Calculated properties

Within HSE06 on r2SCAN geometries, the stacking fault denoted (4,2) in Zhdanov's notation, lying in the (0001) plane of SiC (silicon carbide) [P6₃mc, no. 186] (4H stacking, Zhdanov indices ordered towards the Si face, with a fault periodicity of 45 Å) is found to have a calculated BGN of 0.436 eV, a valence-band offset relative to the perfect crystal (positive when the edge is higher) of 0.011 eV, an E_CBM − E_CBM(perfect crystal) of -0.425 eV and a calculated band gap of the perfect crystal of 3.139 eV.